Simulation summary

compound & space group & case & functional & remark & result \\
\hline
Au-In compound AuIn & P6$_3$/mmc, no. 194 & - & GGA-PBEsol & - & density of states within about 0.2 eV of the Fermi level 0.458 states/eV per atom; mean Fermi velocity 9.666 10⁵ m/s \\
YNbSi & I4/mmm & (100) surface, 7.9 Å film & HISS & - & density of states within about 0.2 eV of the Fermi level 0.901 states/eV per atom \\
Hf-Pd-Au compound Hf$_2$Pd$_2$Au & Cmcm, no. 63 & (001)-oriented surface, 9.7-Å-thick slab & optB88-vdW & - & density of states within about 0.2 eV of the Fermi level 0.706 states/eV per atom \\
La-Rh-Al compound LaRhAl$_2$ & Cmcm, no. 63 & (001)-oriented surface, 10.9-Å-thick slab & r²SCAN+SOC & - & density of states within about 0.2 eV of the Fermi level 0.614 states/eV per atom \\
Fe-Pt-Pd-Ni compound Fe$_2$PtPdNi$_2$ & P4/mmm, no. 123 & (101)-oriented surface, 10.2-Å-thick slab & HSE & - & density of states within about 0.2 eV of the Fermi level 0.412 states/eV per atom; spin polarisation near the Fermi level -37.01 % \\
(010)-oriented ordered Zr$_{0.6}$Ti$_{0.4}$N surface & Immm, no. 71 & 6.7-Å-thick slab & r²SCAN+D3(BJ)+SOC & doubtful & density of states within about 0.2 eV of the Fermi level 0.434 states/eV per atom \\
(110)-oriented NiSbTe surface & P2$_1$3, no. 198 & 8.9-Å-thick slab & r²SCAN & - & density of states within about 0.2 eV of the Fermi level 0.436 states/eV per atom \\
Ti-Pd compound Ti$_5$Pd & P4/mmm, no. 123 & (110)-oriented surface, 4.1-Å-thick slab & r²SCAN+rVV10 & - & density of states within about 0.2 eV of the Fermi level 1.121 states/eV per atom \\
Ti-Nb-Pd compound Ti$_2$NbPd$_8$ & C2/m, no. 12 & (001)-oriented surface, 18.0-Å-thick slab & r²SCAN+D3(BJ)-ATM & - & density of states within about 0.2 eV of the Fermi level 0.546 states/eV per atom \\
Ba-Rh-Pt-Ga compound BaRhPt$_2$Ga$_4$ & R$\bar{3}$m, no. 166 & (10$\bar{1}$0)-oriented surface, 4.9-Å-thick slab & HSE & - & density of states within about 0.2 eV of the Fermi level 0.350 states/eV per atom \\
Hf2CSe & R3m & (11-20) surface, 10.1 Å film & r²SCAN+SOC & - & density of states within about 0.2 eV of the Fermi level 0.320 states/eV per atom \\
VMoSi & - & (10-10) film, about 12 Å thick (on the ordered crystal's own axes) & GGA-PBEsol & - & density of states within about 0.2 eV of the Fermi level 0.757 states/eV per atom \\